DFT results

r²SCAN predicts that NiPd5Si3 (space group I-4m2) (-1% uniaxial strain along [100]) has a length of lattice vector c of 16.64 Å, a calculated density of 8.436 g/cm3, a mean nearest-neighbour (NN) spacing of 2.407 Å, a minimum first-shell distance around Si of 2.368 Å, a longest Si bond length in the first coordination shell of 2.503 Å and a mean lateral strain ε<sub>lat</sub> of 0.348 %. GGA-PBEsol predicts that intermetallic Hf<sub>3</sub>Pt<sub>4</sub> (space group I4/mmm) has a V/N of 17.6 Å3/atom. GGA-PBEsol predicts that Sr3ZrTi2O9 (space group P-3m1) has a calculated energy band gap of 2.17 eV. mBJ predicts that manganese zinc scandium selenide (MnZnSc<sub>4</sub>Se<sub>8</sub>) (space group F-43m) has a m<sub>e</sub>* of 0.36 m_e. HSE gives FeCd2SeTe2 (space group C2/m) (on the lattice of FeGe2SeTe2) a calculated energy band gap of 0.00 eV. PBEsol+SOC gives copper iron selenide (CuFe<sub>2</sub>Se<sub>4</sub>) (space group C2/m) an average DOS within approximately ±0.2 eV of the Fermi level of 0.613 states/eV per atom, a maximum local spin moment of 0.821 μ_B and a largest absolute orbital contribution to an atom's magnetic moment of 0.022 μ_B. WC predicts that L12 VPd<sub>3</sub> (under uniaxial strain of +3% in the [001] direction) (remark: doubtful) has an average band velocity magnitude at E<sub>F</sub> of 2.085 10⁵ m/s. HSE06+D3 gives C<sub>9</sub>H<sub>7</sub>P<sub>3</sub> (space group P-1) (+1% isotropic strain within the (001) plane) a calculated direct gap E<sub>g</sub>,dir of 1.949 eV, an E(ε) − E(0) of -0.370 meV per atom and a mean in-plane normal stress in the tension-positive convention of 0.084 GPa.